First-principles data

Within r2SCAN+U, NiNd2O4 (space group I4/mmm) is found to have a nearest-neighbour bond length d(Ni–O) of 1.92 Å and a nearest-neighbour bond length d(Nd–O) of 2.30 Å.